| compound | case | method | Ni-S distance [Å] |
|---|---|---|---|
| gaseous NiS⁺ | quartet, cation of: nickel monosulfide | ωB97X-D3(BJ) | 2.082 |